Relaxed structures from a DFT study of these cases:
- MoO2Cl2 adsorbed on a full inhibitor layer of benzaldehyde (bound by benzaldehyde → benzaldehyde*; 2.2 per nm²) on bare TiN(100)
- the reaction MoO2Cl2 → MoO2Cl* + Cl* at a full inhibitor layer of benzaldehyde (bound by benzaldehyde → benzaldehyde*; 2.2 per nm²) on bare TiN(100)
- MoO2Cl2 adsorbed on a full inhibitor layer of benzaldehyde (bound by benzaldehyde → benzaldehyde*; 2.2 per nm²), less one molecule per cell, on bare TiN(100)
- the reaction MoO2Cl2 → MoO2Cl* + Cl* at a full inhibitor layer of benzaldehyde (bound by benzaldehyde → benzaldehyde*; 2.2 per nm²), less one molecule per cell, on bare TiN(100)

They can include metastable forms and reference structures, such as a clean host or a free molecule. Learned potentials proposed many of the starting structures, and made any amorphous part.

A slab (C28Cl2H24MoN80O6Ti80, net moment 0.2 μB), relaxed in r2SCAN+rVV10 with the first 80 atoms held:
221
Lattice="13.3585 0 0 0 13.3585 0 0 0 27.5" pbc="T T F"
N 0 0 6
N 6.679 0 6
Ti 4.676 0.668 6
Ti 11.355 0.668 6
N 2.672 1.336 6
N 9.351 1.336 6
Ti 0.668 2.004 6
Ti 7.347 2.004 6
N 5.343 2.672 6
N 12.023 2.672 6
Ti 3.34 3.34 6
Ti 10.019 3.34 6
N 1.336 4.008 6
N 8.015 4.008 6
Ti 6.011 4.676 6
Ti 12.691 4.676 6
N 4.008 5.343 6
N 10.687 5.343 6
Ti 2.004 6.011 6
Ti 8.683 6.011 6
N 0 6.679 6
N 6.679 6.679 6
Ti 4.676 7.347 6
Ti 11.355 7.347 6
N 2.672 8.015 6
N 9.351 8.015 6
Ti 0.668 8.683 6
Ti 7.347 8.683 6
N 5.343 9.351 6
N 12.023 9.351 6
Ti 3.34 10.019 6
Ti 10.019 10.019 6
N 1.336 10.687 6
N 8.015 10.687 6
Ti 6.011 11.355 6
Ti 12.691 11.355 6
N 4.008 12.023 6
N 10.687 12.023 6
Ti 2.004 12.691 6
Ti 8.683 12.691 6
Ti 0 0 8.112
Ti 6.679 0 8.112
N 4.676 0.668 8.112
N 11.355 0.668 8.112
Ti 2.672 1.336 8.112
Ti 9.351 1.336 8.112
N 0.668 2.004 8.112
N 7.347 2.004 8.112
Ti 5.343 2.672 8.112
Ti 12.023 2.672 8.112
N 3.34 3.34 8.112
N 10.019 3.34 8.112
Ti 1.336 4.008 8.112
Ti 8.015 4.008 8.112
N 6.011 4.676 8.112
N 12.691 4.676 8.112
Ti 4.008 5.343 8.112
Ti 10.687 5.343 8.112
N 2.004 6.011 8.112
N 8.683 6.011 8.112
Ti 0 6.679 8.112
Ti 6.679 6.679 8.112
N 4.676 7.347 8.112
N 11.355 7.347 8.112
Ti 2.672 8.015 8.112
Ti 9.351 8.015 8.112
N 0.668 8.683 8.112
N 7.347 8.683 8.112
Ti 5.343 9.351 8.112
Ti 12.023 9.351 8.112
N 3.34 10.019 8.112
N 10.019 10.019 8.112
Ti 1.336 10.687 8.112
Ti 8.015 10.687 8.112
N 6.011 11.355 8.112
N 12.691 11.355 8.112
Ti 4.008 12.023 8.112
Ti 10.687 12.023 8.112
N 2.004 12.691 8.112
N 8.683 12.691 8.112
N 6.684 0.004 10.246
Ti 11.366 0.643 10.244
Ti 4.657 0.661 10.233
N 9.364 1.333 10.25
Ti 0.692 1.97 10.239
Ti 7.365 2.014 10.201
N 5.344 2.67 10.24
N 12.029 2.662 10.245
Ti 3.343 3.35 10.243
Ti 10.009 3.354 10.217
Ti 6.006 4.682 10.225
Ti 12.673 4.684 10.233
Ti 2.005 5.987 10.207
Ti 8.697 5.994 10.224
N 6.679 6.683 10.24
Ti 4.668 7.348 10.218
Ti 11.339 7.315 10.23
N 2.666 8.013 10.223
N 9.346 8.018 10.246
Ti 0.658 8.681 10.216
Ti 7.338 8.702 10.21
N 12.014 9.348 10.245
Ti 3.349 10.037 10.207
Ti 10.016 10.041 10.231
N 1.332 10.681 10.233
N 8.014 10.693 10.245
Ti 6.013 11.349 10.219
Ti 12.691 11.386 10.232
N 2.68 1.335 10.253
N 1.328 3.995 10.257
N 8.012 4.015 10.255
N 4.011 5.347 10.257
N 10.685 5.338 10.279
N 13.353 6.674 10.253
N 5.338 9.352 10.266
N 4.007 12.025 10.257
N 10.688 12.021 10.257
Ti 1.997 12.683 10.298
Ti 8.699 12.68 10.251
N 0.009 13.356 10.291
Ti 12.038 2.665 12.229
Ti 6.656 6.706 12.231
Ti 2.66 7.989 12.199
Ti 12.011 9.337 12.224
N 3.301 9.987 12.244
Ti 6.701 0.044 12.27
N 4.703 0.668 12.339
Ti 2.702 1.35 12.341
Ti 9.336 1.343 12.296
N 0.669 2.014 12.349
N 7.35 2.008 12.259
Ti 5.361 2.689 12.252
N 3.363 3.346 12.337
N 10.029 3.31 12.25
Ti 1.348 4.026 12.274
N 1.996 6.009 12.268
N 8.662 6.06 12.275
Ti 13.342 6.678 12.29
N 4.662 7.366 12.336
Ti 9.337 8.021 12.254
N 0.649 8.644 12.303
N 7.339 8.682 12.28
N 10.018 10.003 12.339
Ti 1.32 10.629 12.304
Ti 7.986 10.678 12.298
N 12.693 11.323 12.297
N 6.023 11.377 12.288
N 11.364 0.675 12.397
Ti 7.999 3.993 12.363
N 6.015 4.698 12.35
N 12.682 4.667 12.386
Ti 4.01 5.359 12.446
N 11.337 7.34 12.391
Ti 5.332 9.348 12.403
Ti 4.09 12.013 12.353
Ti 10.675 12.019 12.382
N 2.043 12.654 12.419
N 8.673 12.69 12.365
Ti 10.688 5.317 12.509
Ti 13.346 0 12.557
O 10.217 4.953 14.355
O 3.858 5.551 14.414
O 4.043 11.685 14.412
O 10.834 11.847 14.428
O 0.295 13.185 14.398
C 8.931 4.635 14.55
C 4.44 10.395 14.638
H 8.272 5.482 14.74
Cl 2.835 1.432 14.843
C 9.06 2.102 14.842
C 8.371 3.376 14.814
H 1.967 7.375 14.784
Cl 1.127 10.254 14.788
C 6.998 10.586 14.831
H 6.998 11.664 14.821
H 10.142 2.101 14.921
C 2.895 4.813 14.914
H 3.627 9.717 14.88
C 5.731 9.887 14.854
Mo 2.02 12.506 14.86
C 6.936 0.907 15.034
C 8.34 0.92 14.983
C 6.945 3.334 15.028
C 1.21 6.642 15.043
C 8.199 9.911 15.01
C 6.264 2.147 15.128
H 6.406 4.271 15.133
C 5.818 8.469 15.11
H 9.116 10.489 15.052
H 8.879 13.342 15.074
H 3.136 3.788 15.187
C 1.595 5.283 15.213
H 4.9 7.9 15.22
C 8.248 8.517 15.176
H 6.382 0.002 15.256
H 5.2 2.152 15.335
C 7.026 7.828 15.277
H 13.022 8.101 15.264
H 11.466 0.173 15.369
C 13.279 7.052 15.355
H 9.189 8.013 15.378
C 11.342 12.443 15.404
H 7.012 6.777 15.547
C 0.628 4.379 15.731
H 0.914 3.341 15.874
C 12.345 6.142 15.852
H 11.155 9.807 15.933
C 12.713 4.806 16.041
H 11.339 6.464 16.084
H 11.985 4.102 16.425
O 2.186 12.443 16.533
C 11.767 11.762 16.594
C 11.626 10.371 16.731
H 12.526 0.208 17.483
C 12.393 12.498 17.61
C 12.096 9.739 17.865
H 11.998 8.664 17.97
C 12.865 11.859 18.741
C 12.716 10.481 18.871
H 0.005 12.426 19.517
H 13.092 9.979 19.755

A slab (C28Cl2H24MoN80O6Ti80, net moment 2.3 μB), relaxed in r2SCAN+rVV10 with the first 80 atoms held:
221
Lattice="13.3585 0 0 0 13.3585 0 0 0 27.5" pbc="T T F"
N 0 0 6
N 6.679 0 6
Ti 4.676 0.668 6
Ti 11.355 0.668 6
N 2.672 1.336 6
N 9.351 1.336 6
Ti 0.668 2.004 6
Ti 7.347 2.004 6
N 5.343 2.672 6
N 12.023 2.672 6
Ti 3.34 3.34 6
Ti 10.019 3.34 6
N 1.336 4.008 6
N 8.015 4.008 6
Ti 6.011 4.676 6
Ti 12.691 4.676 6
N 4.008 5.343 6
N 10.687 5.343 6
Ti 2.004 6.011 6
Ti 8.683 6.011 6
N 0 6.679 6
N 6.679 6.679 6
Ti 4.676 7.347 6
Ti 11.355 7.347 6
N 2.672 8.015 6
N 9.351 8.015 6
Ti 0.668 8.683 6
Ti 7.347 8.683 6
N 5.343 9.351 6
N 12.023 9.351 6
Ti 3.34 10.019 6
Ti 10.019 10.019 6
N 1.336 10.687 6
N 8.015 10.687 6
Ti 6.011 11.355 6
Ti 12.691 11.355 6
N 4.008 12.023 6
N 10.687 12.023 6
Ti 2.004 12.691 6
Ti 8.683 12.691 6
Ti 0 0 8.112
Ti 6.679 0 8.112
N 4.676 0.668 8.112
N 11.355 0.668 8.112
Ti 2.672 1.336 8.112
Ti 9.351 1.336 8.112
N 0.668 2.004 8.112
N 7.347 2.004 8.112
Ti 5.343 2.672 8.112
Ti 12.023 2.672 8.112
N 3.34 3.34 8.112
N 10.019 3.34 8.112
Ti 1.336 4.008 8.112
Ti 8.015 4.008 8.112
N 6.011 4.676 8.112
N 12.691 4.676 8.112
Ti 4.008 5.343 8.112
Ti 10.687 5.343 8.112
N 2.004 6.011 8.112
N 8.683 6.011 8.112
Ti 0 6.679 8.112
Ti 6.679 6.679 8.112
N 4.676 7.347 8.112
N 11.355 7.347 8.112
Ti 2.672 8.015 8.112
Ti 9.351 8.015 8.112
N 0.668 8.683 8.112
N 7.347 8.683 8.112
Ti 5.343 9.351 8.112
Ti 12.023 9.351 8.112
N 3.34 10.019 8.112
N 10.019 10.019 8.112
Ti 1.336 10.687 8.112
Ti 8.015 10.687 8.112
N 6.011 11.355 8.112
N 12.691 11.355 8.112
Ti 4.008 12.023 8.112
Ti 10.687 12.023 8.112
N 2.004 12.691 8.112
N 8.683 12.691 8.112
Ti 4.667 0.649 10.244
Ti 11.347 0.649 10.245
N 2.678 1.339 10.242
N 9.358 1.338 10.243
Ti 0.683 2.007 10.204
Ti 7.362 2.007 10.205
N 5.339 2.665 10.242
N 12.019 2.665 10.243
Ti 3.33 3.352 10.22
Ti 10.01 3.352 10.221
Ti 5.995 4.683 10.235
Ti 12.674 4.683 10.235
Ti 2.014 5.987 10.22
Ti 8.694 5.985 10.219
N -0.001 6.676 10.248
N 6.678 6.676 10.248
Ti 4.662 7.331 10.226
Ti 11.342 7.329 10.225
N 2.667 8.018 10.245
N 9.346 8.017 10.244
Ti 0.653 8.685 10.234
Ti 7.332 8.684 10.233
N 5.344 9.347 10.249
N 12.024 9.347 10.248
Ti 3.372 10.042 10.226
Ti 10.052 10.04 10.221
N 1.339 10.687 10.243
N 8.018 10.686 10.24
Ti 5.996 11.365 10.229
Ti 12.677 11.365 10.23
Ti 2.02 12.69 10.231
Ti 8.7 12.691 10.229
N 0.007 0.001 10.257
N 6.686 0.001 10.255
N 1.326 4.01 10.256
N 8.006 4.009 10.256
N 4.005 5.34 10.276
N 10.684 5.339 10.277
N 4.011 12.025 10.27
N 10.691 12.025 10.271
Ti 5.356 2.667 12.244
Ti 12.036 2.667 12.247
N 3.345 3.317 12.249
N 10.024 3.314 12.249
Ti 6.652 6.689 12.241
Ti 13.33 6.689 12.242
Ti 2.673 8.011 12.234
Ti 9.352 8.01 12.232
Ti 1.35 10.683 12.231
Ti 8.029 10.68 12.223
Ti 0.01 0.021 12.305
Ti 6.692 0.019 12.298
Ti 2.663 1.337 12.3
Ti 9.343 1.335 12.302
N 0.666 2.003 12.252
N 7.345 1.999 12.258
N 1.985 6.054 12.276
N 8.664 6.052 12.275
Ti 5.352 9.347 12.294
Ti 12.031 9.343 12.293
N 3.338 10.006 12.315
N 10.015 10.001 12.301
N 6.042 11.358 12.343
N 12.719 11.358 12.346
N 2.008 12.678 12.322
N 8.686 12.678 12.319
N 4.682 0.678 12.385
N 11.36 0.675 12.386
Ti 1.311 3.984 12.365
Ti 7.99 3.984 12.364
N 5.997 4.681 12.391
N 12.675 4.682 12.39
N 4.656 7.335 12.36
N 11.334 7.332 12.357
N 0.678 8.683 12.375
N 7.358 8.684 12.373
Ti 3.99 5.314 12.527
Ti 10.667 5.313 12.533
Ti 4.034 12.042 12.465
Ti 10.712 12.036 12.461
O 3.482 4.969 14.365
O 10.148 4.959 14.362
O 10.574 11.796 14.383
O 3.954 11.858 14.403
C 2.193 4.644 14.579
C 8.859 4.625 14.572
H 5.941 10.311 14.644
H 12.56 10.255 14.62
C 9.16 2.135 14.803
C 2.475 2.151 14.791
C 8.357 3.336 14.82
C 1.681 3.358 14.814
H 1.534 5.483 14.826
H 8.196 5.46 14.823
H 2.525 0.03 14.929
C 0.482 0.752 14.922
C 1.885 0.902 14.873
C 8.584 0.881 14.91
H 10.234 2.247 14.863
H 3.55 2.257 14.855
C 11.972 9.397 14.935
H 9.241 0.022 14.977
C 7.183 0.717 14.977
H 0.293 8.069 15.015
H 7.01 8.097 15.008
C 5.35 9.457 14.965
C 13.07 1.918 15.128
C 6.95 3.143 15.078
C 0.271 3.175 15.067
C 3.37 10.922 15.103
C 10.004 10.868 15.092
H 0.044 13.132 15.093
C 6.403 1.881 15.159
H 6.321 4.013 15.239
H 13.011 4.049 15.244
C 5.957 8.228 15.238
C 12.595 8.185 15.237
H 6.75 13.099 15.178
C 10.622 9.618 15.321
C 3.997 9.68 15.339
H 5.355 1.77 15.414
H 12.027 1.802 15.398
H 2.375 11.119 15.514
H 9.026 11.08 15.538
C 5.234 7.192 15.812
C 11.89 7.156 15.842
C 3.281 8.612 15.936
C 9.923 8.557 15.946
H 5.703 6.236 16.012
H 12.372 6.214 16.071
C 10.543 7.349 16.185
C 3.888 7.393 16.153
H 2.255 8.784 16.246
H 8.901 8.721 16.271
H 3.329 6.584 16.605
O 0.404 11.3 16.593
H 9.997 6.546 16.663
O 11.555 12.982 17.041
Mo 12.68 11.933 17.752
Cl 11.606 10.231 18.812
Cl 0.488 13.034 19.36

A slab (C28Cl2H24MoN80O6Ti80, net moment 2.3 μB), relaxed in r2SCAN+rVV10 with the first 80 atoms held:
221
Lattice="13.3585 0 0 0 13.3585 0 0 0 27.5" pbc="T T F"
N 0 0 6
N 6.679 0 6
Ti 4.676 0.668 6
Ti 11.355 0.668 6
N 2.672 1.336 6
N 9.351 1.336 6
Ti 0.668 2.004 6
Ti 7.347 2.004 6
N 5.343 2.672 6
N 12.023 2.672 6
Ti 3.34 3.34 6
Ti 10.019 3.34 6
N 1.336 4.008 6
N 8.015 4.008 6
Ti 6.011 4.676 6
Ti 12.691 4.676 6
N 4.008 5.343 6
N 10.687 5.343 6
Ti 2.004 6.011 6
Ti 8.683 6.011 6
N 0 6.679 6
N 6.679 6.679 6
Ti 4.676 7.347 6
Ti 11.355 7.347 6
N 2.672 8.015 6
N 9.351 8.015 6
Ti 0.668 8.683 6
Ti 7.347 8.683 6
N 5.343 9.351 6
N 12.023 9.351 6
Ti 3.34 10.019 6
Ti 10.019 10.019 6
N 1.336 10.687 6
N 8.015 10.687 6
Ti 6.011 11.355 6
Ti 12.691 11.355 6
N 4.008 12.023 6
N 10.687 12.023 6
Ti 2.004 12.691 6
Ti 8.683 12.691 6
Ti 0 0 8.112
Ti 6.679 0 8.112
N 4.676 0.668 8.112
N 11.355 0.668 8.112
Ti 2.672 1.336 8.112
Ti 9.351 1.336 8.112
N 0.668 2.004 8.112
N 7.347 2.004 8.112
Ti 5.343 2.672 8.112
Ti 12.023 2.672 8.112
N 3.34 3.34 8.112
N 10.019 3.34 8.112
Ti 1.336 4.008 8.112
Ti 8.015 4.008 8.112
N 6.011 4.676 8.112
N 12.691 4.676 8.112
Ti 4.008 5.343 8.112
Ti 10.687 5.343 8.112
N 2.004 6.011 8.112
N 8.683 6.011 8.112
Ti 0 6.679 8.112
Ti 6.679 6.679 8.112
N 4.676 7.347 8.112
N 11.355 7.347 8.112
Ti 2.672 8.015 8.112
Ti 9.351 8.015 8.112
N 0.668 8.683 8.112
N 7.347 8.683 8.112
Ti 5.343 9.351 8.112
Ti 12.023 9.351 8.112
N 3.34 10.019 8.112
N 10.019 10.019 8.112
Ti 1.336 10.687 8.112
Ti 8.015 10.687 8.112
N 6.011 11.355 8.112
N 12.691 11.355 8.112
Ti 4.008 12.023 8.112
Ti 10.687 12.023 8.112
N 2.004 12.691 8.112
N 8.683 12.691 8.112
Ti 4.668 0.649 10.244
Ti 11.348 0.649 10.245
N 2.678 1.339 10.242
N 9.358 1.338 10.243
Ti 0.682 2.007 10.204
Ti 7.361 2.007 10.205
N 5.339 2.666 10.242
N 12.019 2.665 10.243
Ti 3.331 3.352 10.22
Ti 10.011 3.352 10.22
Ti 5.994 4.684 10.235
Ti 12.673 4.683 10.236
Ti 2.014 5.987 10.22
Ti 8.694 5.986 10.218
N -0.001 6.676 10.248
N 6.678 6.676 10.248
Ti 4.661 7.33 10.226
Ti 11.342 7.328 10.225
N 2.666 8.018 10.246
N 9.345 8.017 10.244
Ti 0.653 8.685 10.235
Ti 7.331 8.684 10.233
N 5.344 9.347 10.249
N 12.024 9.347 10.249
Ti 3.372 10.041 10.226
Ti 10.052 10.04 10.221
N 1.339 10.687 10.243
N 8.018 10.686 10.24
Ti 5.997 11.365 10.229
Ti 12.678 11.365 10.23
Ti 2.019 12.69 10.232
Ti 8.699 12.691 10.229
N 0.006 0.001 10.257
N 6.686 0.001 10.255
N 1.326 4.01 10.256
N 8.006 4.01 10.255
N 4.005 5.34 10.276
N 10.684 5.339 10.276
N 4.011 12.025 10.271
N 10.691 12.025 10.271
Ti 5.357 2.667 12.244
Ti 12.037 2.668 12.248
N 3.344 3.316 12.249
N 10.024 3.315 12.249
Ti 6.651 6.688 12.241
Ti 13.33 6.687 12.241
Ti 2.673 8.01 12.235
Ti 9.352 8.009 12.232
Ti 1.351 10.683 12.231
Ti 8.029 10.68 12.225
Ti 0.009 0.02 12.306
Ti 6.692 0.02 12.301
Ti 2.663 1.338 12.301
Ti 9.344 1.337 12.302
N 0.666 2.002 12.252
N 7.345 1.999 12.256
N 1.985 6.052 12.277
N 8.663 6.051 12.276
Ti 5.352 9.347 12.294
Ti 12.031 9.345 12.293
N 3.338 10.006 12.315
N 10.015 10.001 12.3
N 6.043 11.357 12.341
N 12.718 11.358 12.346
N 2.009 12.678 12.323
N 8.685 12.678 12.317
N 4.682 0.678 12.383
N 11.36 0.676 12.385
Ti 1.311 3.984 12.363
Ti 7.989 3.985 12.36
N 5.996 4.681 12.39
N 12.674 4.682 12.39
N 4.655 7.334 12.359
N 11.333 7.332 12.357
N 0.677 8.683 12.376
N 7.357 8.683 12.372
Ti 3.989 5.311 12.529
Ti 10.665 5.311 12.535
Ti 4.034 12.042 12.464
Ti 10.711 12.037 12.457
O 3.484 4.957 14.366
O 10.144 4.959 14.364
O 10.571 11.806 14.38
O 3.977 11.865 14.401
C 2.194 4.632 14.578
C 8.855 4.626 14.576
H 5.961 10.295 14.65
H 12.541 10.257 14.624
C 2.462 2.134 14.792
C 9.154 2.135 14.798
C 1.677 3.348 14.813
C 8.352 3.337 14.818
H 1.536 5.472 14.826
H 8.192 5.461 14.827
H 2.497 0.013 14.937
C 0.459 0.748 14.929
C 1.862 0.89 14.88
C 8.578 0.881 14.901
H 3.538 2.23 14.858
H 10.228 2.246 14.858
C 11.949 9.404 14.942
H 9.236 0.022 14.967
C 7.176 0.716 14.965
H 0.262 8.065 15.025
H 7.002 8.066 15.006
C 5.359 9.447 14.965
C 13.056 1.922 15.13
C 6.944 3.142 15.075
C 0.266 3.174 15.067
C 3.39 10.932 15.106
C 9.987 10.883 15.084
H 0.012 13.133 15.107
C 6.397 1.88 15.151
H 6.315 4.011 15.242
H 13.012 4.053 15.243
C 5.95 8.21 15.235
C 12.565 8.189 15.249
H 6.744 13.098 15.169
C 10.599 9.632 15.324
C 4.008 9.685 15.34
H 5.35 1.768 15.408
H 12.011 1.816 15.399
H 2.397 11.13 15.516
H 9.005 11.102 15.521
C 5.215 7.18 15.805
C 11.852 7.166 15.857
C 3.28 8.624 15.935
H 5.671 6.218 16.001
C 9.893 8.578 15.955
H 12.329 6.222 16.091
C 3.871 7.398 16.147
C 10.507 7.369 16.201
H 2.256 8.81 16.248
H 8.871 8.75 16.277
H 3.302 6.594 16.597
O 0.484 11.255 16.562
H 9.956 6.571 16.682
O 11.586 12.838 17.108
Mo 12.781 11.835 17.766
Cl 11.837 10.077 18.855
Cl 0.598 12.976 19.34

A slab (C28Cl2H24MoN80O6Ti80, net moment 2.6 μB), relaxed in r2SCAN+rVV10 with the first 80 atoms held:
221
Lattice="13.3585 0 0 0 13.3585 0 0 0 27.5" pbc="T T F"
N 0 0 6
N 6.679 0 6
Ti 4.676 0.668 6
Ti 11.355 0.668 6
N 2.672 1.336 6
N 9.351 1.336 6
Ti 0.668 2.004 6
Ti 7.347 2.004 6
N 5.343 2.672 6
N 12.023 2.672 6
Ti 3.34 3.34 6
Ti 10.019 3.34 6
N 1.336 4.008 6
N 8.015 4.008 6
Ti 6.011 4.676 6
Ti 12.691 4.676 6
N 4.008 5.343 6
N 10.687 5.343 6
Ti 2.004 6.011 6
Ti 8.683 6.011 6
N 0 6.679 6
N 6.679 6.679 6
Ti 4.676 7.347 6
Ti 11.355 7.347 6
N 2.672 8.015 6
N 9.351 8.015 6
Ti 0.668 8.683 6
Ti 7.347 8.683 6
N 5.343 9.351 6
N 12.023 9.351 6
Ti 3.34 10.019 6
Ti 10.019 10.019 6
N 1.336 10.687 6
N 8.015 10.687 6
Ti 6.011 11.355 6
Ti 12.691 11.355 6
N 4.008 12.023 6
N 10.687 12.023 6
Ti 2.004 12.691 6
Ti 8.683 12.691 6
Ti 0 0 8.112
Ti 6.679 0 8.112
N 4.676 0.668 8.112
N 11.355 0.668 8.112
Ti 2.672 1.336 8.112
Ti 9.351 1.336 8.112
N 0.668 2.004 8.112
N 7.347 2.004 8.112
Ti 5.343 2.672 8.112
Ti 12.023 2.672 8.112
N 3.34 3.34 8.112
N 10.019 3.34 8.112
Ti 1.336 4.008 8.112
Ti 8.015 4.008 8.112
N 6.011 4.676 8.112
N 12.691 4.676 8.112
Ti 4.008 5.343 8.112
Ti 10.687 5.343 8.112
N 2.004 6.011 8.112
N 8.683 6.011 8.112
Ti 0 6.679 8.112
Ti 6.679 6.679 8.112
N 4.676 7.347 8.112
N 11.355 7.347 8.112
Ti 2.672 8.015 8.112
Ti 9.351 8.015 8.112
N 0.668 8.683 8.112
N 7.347 8.683 8.112
Ti 5.343 9.351 8.112
Ti 12.023 9.351 8.112
N 3.34 10.019 8.112
N 10.019 10.019 8.112
Ti 1.336 10.687 8.112
Ti 8.015 10.687 8.112
N 6.011 11.355 8.112
N 12.691 11.355 8.112
Ti 4.008 12.023 8.112
Ti 10.687 12.023 8.112
N 2.004 12.691 8.112
N 8.683 12.691 8.112
N 6.687 -0.001 10.249
Ti 11.346 0.645 10.24
Ti 4.661 0.652 10.236
N 2.678 1.326 10.244
N 9.36 1.335 10.242
Ti 0.694 1.999 10.207
Ti 7.371 2.014 10.203
N 5.343 2.665 10.237
N 12.022 2.661 10.24
Ti 3.332 3.358 10.209
Ti 10.008 3.356 10.217
Ti 5.995 4.685 10.241
Ti 12.677 4.676 10.225
Ti 2.019 5.996 10.225
Ti 8.693 5.99 10.231
N 13.356 6.685 10.247
Ti 4.644 7.347 10.243
Ti 11.332 7.329 10.231
Ti 0.684 8.717 10.232
Ti 7.341 8.69 10.212
N 12.022 9.345 10.235
Ti 10.03 10.047 10.231
N 1.333 10.686 10.248
N 8.016 10.688 10.24
Ti 6.006 11.34 10.214
Ti 12.703 11.357 10.248
Ti 2.007 12.649 10.228
Ti 8.705 12.677 10.242
N 0.008 -0.001 10.257
N 1.329 4.009 10.253
N 8.007 4.014 10.264
N 4.007 5.344 10.279
N 10.686 5.34 10.272
N 6.671 6.679 10.251
N 2.663 8.016 10.259
N 9.345 8.017 10.253
N 5.33 9.347 10.272
Ti 3.329 10.03 10.252
N 4.015 12.019 10.268
N 10.699 12.022 10.281
Ti 5.363 2.667 12.234
Ti 12.038 2.673 12.237
N 3.348 3.304 12.234
N 10.03 3.311 12.243
Ti 13.331 6.67 12.226
Ti 12.008 9.343 12.238
N 6.055 11.365 12.225
Ti 0.018 0.026 12.298
Ti 6.694 0.023 12.268
Ti 2.677 1.34 12.303
Ti 9.345 1.334 12.298
N 0.67 1.995 12.255
N 7.346 2.001 12.261
N 1.977 6.034 12.274
N 8.664 6.049 12.291
Ti 6.646 6.692 12.254
Ti 2.644 8.003 12.327
Ti 9.325 8.007 12.281
N 0.638 8.674 12.326
N 7.34 8.678 12.252
N 3.298 10.008 12.282
N 10.03 10.013 12.323
Ti 8.024 10.677 12.293
N 12.714 11.35 12.321
N 2.031 12.682 12.314
N 4.688 0.674 12.375
N 11.367 0.684 12.358
Ti 1.314 3.978 12.364
Ti 8.012 3.993 12.389
N 5.997 4.679 12.391
N 12.685 4.678 12.38
N 4.652 7.33 12.367
N 11.339 7.338 12.378
Ti 5.374 9.348 12.407
N 8.69 12.683 12.353
Ti 3.991 5.301 12.538
Ti 10.691 5.32 12.508
Ti 4.048 12.044 12.46
Ti 10.716 12.039 12.518
Ti 1.338 10.702 12.666
O 4.498 11.775 14.333
O 3.526 4.894 14.359
O 10.343 4.924 14.375
H 12.438 9.774 14.371
O 1.364 10.689 14.449
O 10.884 12.031 14.433
C 4.756 10.484 14.535
C 2.241 4.537 14.571
C 9.052 4.608 14.576
H 3.891 9.84 14.684
C 2.527 2.025 14.769
H 3.604 2.11 14.826
C 9.166 2.072 14.796
H 10.248 2.064 14.835
C 1.746 3.242 14.807
C 8.485 3.347 14.822
H 1.577 5.361 14.842
H 8.407 5.455 14.801
C 5.984 9.861 14.787
C 7.29 10.479 14.77
C 0.525 0.641 14.943
C 1.928 0.779 14.874
C 8.457 0.884 14.944
Cl 2.392 7.875 14.935
C 8.432 9.7 14.871
H 9.388 10.191 14.908
H 7.368 11.555 14.851
H 2.55 13.251 14.947
H 12.472 7.347 14.988
C 8.39 8.296 14.964
C 5.962 8.437 15.014
H 9.012 13.313 14.985
C 7.058 0.865 15.061
C 13.129 1.818 15.149
C 0.338 3.071 15.08
C 7.069 3.297 15.089
C 7.12 7.7 15.119
H 0.096 13.02 15.134
C 6.399 2.103 15.211
H 6.531 4.227 15.241
H 9.301 7.737 15.164
H 5.003 7.955 15.172
H 13.088 3.951 15.268
C 11.917 9.4 15.252
H 6.511 13.308 15.262
H 12.081 1.728 15.415
H 7.034 6.651 15.387
H 5.353 2.115 15.495
C 12.01 8.077 15.643
C 11.016 11.688 15.671
C 11.334 10.367 16.103
Mo 1.816 9.917 16.192
H 10.741 12.432 16.424
C 11.545 7.678 16.893
H 11.611 6.639 17.188
Cl 3.061 11.608 17.162
O 0.754 9.444 17.394
C 10.94 9.957 17.394
C 11.035 8.632 17.773
H 10.516 10.69 18.071
H 10.706 8.334 18.76
